DFT results

formula, space group, system, method, result
YIn2, P6/mmm, -, r2SCAN, cell volume per atom 25.2 Å³/atom
Y5Ru3, P6_3/mcm, -, r2SCAN, rms Fermi velocity 3.12 10⁵ m/s
YbNiPF, P4/nmm, -, PBEsol, electrical resistivity of a square nanowire 8 nm wide at 300 K 29.0 μΩ-cm
CaNbVO6, P1, -, r2SCAN+rVV10, minimum optical vibrational frequency 121 1/cm; maximum zone-center phonon frequency with LO-TO splitting 949 1/cm; total width Δω of the hyperbolic spectral ranges 696 1/cm
InAlSiO4, Pna2_1, -, r2SCAN, cell volume per atom 15.2 Å³/atom
BaSn(BO3)2, P312, -, r2SCAN, magnetization M 0.00 μB per atom
RbPN2, I-42d, -, r2SCAN+rVV10, cell volume per atom 13.0 Å³/atom
Lu2NiPd, P4/mmm, -, r2SCAN, signed distance to the hull of all other phases (positive above) 23 meV/atom; D(E_F) 0.56 per eV per atom
cesium tetrabromoaluminate, Pnma, -, DD-r2SCANH with spin-orbit coupling, calculated band gap 7.42 eV
CaMg2OsH8, P-3m1, -, HSE06, calculated direct band gap 4.68 eV
RaTaN2, P4/nmm, -, r2SCAN+rVV10, cell volume per atom 17.7 Å³/atom
KInS2, R-3m, temperature: 300, r2SCAN, "max. principal κ_L (300 K, BTE, r2SCAN) 3.07 W/(m K); κ_lat along the lowest-conductivity axis (T = 300 K, r²SCAN) 2.11 W/(m K); maximum-to-minimum directional phonon thermal conductivity ratio at 300 K from the r²SCAN functional 1.5; mean κ_lat at 300 K with no phonon–isotope scattering (r2SCAN phonon BTE) 2.76 W/(m K); average frequency-normalised phonon linewidth at 300 K (Boltzmann transport, r2SCAN) 3.9 %; phonon mean-free-path at a normalised accumulated thermal conductivity of 0.5 at 300 K (Peierls–Boltzmann equation, r²SCAN) 13.0 nm"
ScIr2B2, P3_1, -, r2SCAN, rms Fermi velocity 1.81 10⁵ m/s
Ti3GeN2, R3m, -, r2SCAN, resistivity ρ at 300 K 48.1 μΩ-cm
Rb2TeO3, C2/m, -, r2SCAN+rVV10, ΔH_f -1.64 eV atom⁻¹
TlNi2S3, R-3m, -, HSE06, calculated direct band gap 1.31 eV
CsTaO3, R3m, -, r2SCAN, calculated direct band gap 4.07 eV
LiMgPt2Sb2, P-4m2, -, r2SCAN, "solar-weighted absorptance of a planar surface 29 %; quasi-static Q_LSPR (−ε_1/ε_2) at 633 nm 2.84; spectral reflectance at 633 nm 82 %; T_vis (daylight, 10 nm thick film) 72 %"
LiBeAs, Pnma, -, "a calculation of effective masses (r2SCAN on HSE06+D3's structure, without spin-orbit coupling)", smallest principal effective mass of holes 0.23 m_0; m_h* along the heaviest direction 2.62 m_0; VB1–VB2 splitting at the VBM 0.05 eV; smallest vertical gap to the next band up among states near the conduction band edge 0.00 eV; minimum splitting between the top two valence bands near the VBM 0.01 eV; r2SCAN mean effective mass m* of the heavier carrier type 0.51 m_0
LiBiOI2, P4/nmm, -, an optimally tuned hybrid with spin-orbit coupling, calculated band gap 2.13 eV
Sr3PbS4, Pm-3m, -, HSE06, calculated band gap 1.95 eV
Cs2ScGaBr6, Fm-3m, -, "r2SCAN+rVV10 with independent particles and HSE06's gap, where absorption reaches 1 per μm", E(α = 1 μm⁻¹) 3.47 eV
CdZrBr6, P-31c, -, "r2SCAN+D4, averaged at 300 K", average hole effective mass 4.75 m_0
LiTlO2, Pnma, -, r2SCAN, calculated band gap 0.90 eV